Calculated properties

Q: What does r²SCAN+rVV10 give for the reaction Na-O + H2O → Na-OH + H-O of one molecule with one Na-O bond in Na2Si2O5 with an amorphous structure (at one 2.2 Å bond picked for a low transition state and for a low product, with the attacked Na bonded to 3 O, and the leaving O to 1 Si and 2 Na at angles of 87° and 145° to the bond, in the product) (remark: a learned potential made the glass; other bonds change too; the product is barely a minimum)?
A: The Bader charge on the attacked Na atom is 0.88 e, the leaving O Bader charge is -1.49 e, the Bader charge of the molecule-derived O is -1.43 e and the transferred-H Bader charge is 0.65 e.